DFT results

ωB97M-V//ωB97X-D3(BJ) run on gas-phase dissociation Mo(cod)(CO)2 → Mo(cod)(CO) + CO, cod: 1,5-cyclooctadiene (remark: not checked against measurements) finished: D_0 = 1.77 eV
CCSD(T)//ωB97X-D3(BJ) run on the gas-phase dissociation nPrSH → nPr + SH, parent molecule: 1-propanethiol (remark: not checked against measurements) finished: D_0 = 3.12 eV
CCSD(T)//ωB97X-D3(BJ) run on gas-phase dissociation GaMeI2 → GaMeI + I (remark: not checked against measurements) finished: D_0 = 3.07 eV
ωB97M-V//ωB97X-D3(BJ) run on the gas-phase dissociation VO2Cl → VOCl + O (remark: not checked against measurements; unsure, as CCSD(T) disagrees) finished: D_0 = 4.94 eV